Q: What does PBEsol on HSE06 geometries give for the model's 4 Al atoms bonded to three N and one O in the Al0.25Ga0.75N in a stack of Al2O3/Al0.25Ga0.75N(0001) (remark: atoms' shifts narrowly missed their lab check; one small model of the interface; the glass has partly ordered; the frozen core made Al's shifts 12% off in test molecules)?
A: The ⟨ΔE_B⟩ of Al 2p (initial state, zero at the mean line inside the Al0.25Ga0.75N) is 0.08 eV, the minimum initial-state Al 2p core-level shift relative to the mean line inside the Al0.25Ga0.75N is -0.13 eV and the maximum aluminum 2p binding-energy shift neglecting final-state relaxation, relative to the Al0.25Ga0.75N-interior mean is 0.18 eV.

Q: What does PBEsol on r2SCAN geometries give for the model's 7 Al atoms bonded to six O in the amorphous Al2O3 in a stack of amorphous Al2O3 between TiN(001) electrodes (remark: atoms' shifts narrowly missed their lab check; one small model of the interface; the stack has a lower, rebuilt form; the shift's zero is unsure by a few tenths of an eV; the frozen core made Al's shifts 12% off in test molecules)?
A: The site-averaged initial-state Al 2p XPS shift relative to the mean line 3 to 5.5 Å away from the metal in amorphous Al2O3 is 0.03 eV, the Al 2p ΔBE (initial state, min) vs. the a-Al2O3 average at 3–5.5 Å from the metal is -0.44 eV and the maximum initial-state Al 2p core-level shift relative to the mean line in amorphous Al2O3 3 to 5.5 Å from the metal is 0.41 eV.

Q: What does PBEsol on HSE06 geometries give for the model's 32 Al atoms bonded to five O in the amorphous Al2O3 in a stack of bilayer of a-ZrO2 on top of a-Al2O3 (remark: atoms' shifts narrowly missed their lab check; one small model of the interface; the frozen core made Al's shifts 12% off in test molecules)?
A: The avg. initial-state Al 2p CLS vs. mean BE in the a-Al2O3 interior is 0.12 eV, the lowest initial-state shift ΔE_B of the Al 2p level relative to its mean in the interior of the amorphous Al2O3 is -0.36 eV and the maximum Al 2p binding-energy shift in the initial-state approximation, referenced to the mean in the amorphous Al2O3 interior is 0.76 eV.

Q: What does PBEsol on r2SCAN geometries give for the model's 24 Al atoms bonded to four O in the amorphous Al2O3 in a stack of pair of Ru(0001) electrodes separated by amorphous Al2O3 (remark: atoms' shifts narrowly missed their lab check; one small model of the interface; the stack has a lower, rebuilt form; the shift's zero is unsure by a few tenths of an eV; the frozen core made Al's shifts 12% off in test molecules)?
A: The site-averaged initial-state Al 2p XPS shift relative to the mean line 3 to 5.5 Å away from the metal in amorphous Al2O3 is 0.07 eV, the Al 2p ΔBE (initial state, min) vs. the a-Al2O3 average at 3–5.5 Å from the metal is -0.82 eV and the maximum initial-state Al 2p core-level shift relative to the mean line in amorphous Al2O3 3 to 5.5 Å from the metal is 0.87 eV.

Task: estimate the PBEsol on HSE06 geometries result for the model's 6 Al atoms bonded to six O in the amorphous Al2O3 in a stack of a-Al2O3/bixbyite In2O3(001) (remark: atoms' shifts narrowly missed their lab check; one small model of the interface; the frozen core made Al's shifts 12% off in test molecules).
Answer: avg. initial-state Al 2p CLS vs. mean BE in the a-Al2O3 interior -0.26 eV, lowest initial-state shift ΔE_B of the Al 2p level relative to its mean in the interior of the amorphous Al2O3 -0.64 eV and maximum Al 2p binding-energy shift in the initial-state approximation, referenced to the mean in the amorphous Al2O3 interior 0.39 eV

Q: What does PBEsol on HSE06 geometries give for the model's 40 Al atoms bonded to four N in the Al0.5Ga0.5N in a stack of Al0.5Ga0.5N grown pseudomorphically on GaN(0001) (remark: atoms' shifts narrowly missed their lab check; one small model of the interface; the alloy is an ordered stand-in; the frozen core made Al's shifts 12% off in test molecules)?
A: The ⟨ΔE_B⟩ of Al 2p (initial state, zero at the mean line inside the Al0.5Ga0.5N) is 0.00 eV, the minimum initial-state Al 2p core-level shift relative to the mean line inside the Al0.5Ga0.5N is -0.08 eV and the maximum aluminum 2p binding-energy shift neglecting final-state relaxation, relative to the Al0.5Ga0.5N-interior mean is 0.09 eV.

Task: estimate the PBEsol on HSE06+D3(BJ) geometries result for the model's 29 Al atoms bonded to five O in the amorphous Al2O3 in a stack of amorphous Al2O3/monolayer WSe2 stack (remark: atoms' shifts narrowly missed their lab check; one small model of the interface; the frozen core made Al's shifts 12% off in test molecules).
Answer: avg. initial-state Al 2p CLS vs. mean BE in the a-Al2O3 interior -0.02 eV, lowest initial-state shift ΔE_B of the Al 2p level relative to its mean in the interior of the amorphous Al2O3 -0.81 eV and maximum Al 2p binding-energy shift in the initial-state approximation, referenced to the mean in the amorphous Al2O3 interior 0.66 eV

Task: estimate the PBEsol on HSE06 geometries result for the model's 23 Al atoms bonded to five O in the amorphous Al2O3 in a stack of Si(001) with an overlayer of Al2O3 (remark: atoms' shifts narrowly missed their lab check; one small model of the interface; the frozen core made Al's shifts 12% off in test molecules).
Answer: avg. initial-state Al 2p CLS vs. mean BE in the a-Al2O3 interior 0.09 eV, lowest initial-state shift ΔE_B of the Al 2p level relative to its mean in the interior of the amorphous Al2O3 -0.55 eV and maximum Al 2p binding-energy shift in the initial-state approximation, referenced to the mean in the amorphous Al2O3 interior 1.29 eV

Task: estimate the PBEsol on HSE06 geometries result for the model's 3 Al atoms bonded to four O and one As in the amorphous Al2O3 in a stack of Al2O3/In0.5Ga0.5As(110) (remark: atoms' shifts narrowly missed their lab check; one small model of the interface; the alloy is an ordered stand-in; the frozen core made Al's shifts 12% off in test molecules).
Answer: avg. initial-state Al 2p CLS vs. mean BE in the a-Al2O3 interior 0.18 eV, lowest initial-state shift ΔE_B of the Al 2p level relative to its mean in the interior of the amorphous Al2O3 0.06 eV and maximum Al 2p binding-energy shift in the initial-state approximation, referenced to the mean in the amorphous Al2O3 interior 0.40 eV

Q: What does PBEsol on HSE06 geometries give for the model's 12 Al atoms bonded to four O in the amorphous Al2SiO5 in a stack of Al2SiO5/GaN(0001) (remark: atoms' shifts narrowly missed their lab check; one small model of the interface; the frozen core made Al's shifts 12% off in test molecules)?
A: The avg. initial-state Al 2p CLS vs. mean BE in the a-Al2SiO5 interior is -0.42 eV, the lowest initial-state shift ΔE_B of the Al 2p level relative to its mean in the interior of the amorphous Al2SiO5 is -1.13 eV and the maximum Al 2p binding-energy shift in the initial-state approximation, referenced to the mean in the amorphous Al2SiO5 interior is 0.59 eV.